Calculated properties

compound  symmetry  system  theory  result
LaYSb  I4/mmm  no spin  r²SCAN  ΔEf -1.0 eV atom⁻¹
ZnFeGaO4  Imma  -  r2SCAN+U  maximum local moment m_max 4.02 μB; net magnetization 0.00 T; energy by which FM order is favored over the best competing order -11 meV per magnetic atom